First-principles data

bis(N,N'-diisopropylacetamidinato)iron adsorbed on bare Cu(111), not dissociated, surface concentration 0.67E14 cm-2 / rev-vdW-DF2 (remark: partly dissociated, with a bond stretched by over 18%) / shortest Fe(adsorbate)-Cu(surface) bond length: 2.54 Å